Computed values

AlN3ScY in Imm2, +3.6% biaxial strain in the (001) plane, other dimensions held by PBEsol (remark: doubtful) -> electron effective mass 0.32 electron masses
Ga2AlP3 in Imm2 by PBEsol (remark: doubtful) -> electron effective mass 0.36 electron masses